| crystal | system | theory | remark | distance from Pd to its nearest neighbor [Å] |
|---|---|---|---|---|
| an extra Pd atom in hydrogenated amorphous silicon nitride (SiN:H) with 20% H | charge +1, mean over cells' lowest sites | r2SCAN | this method missed its lab check; the glass is a bond-switching model | 1.93 |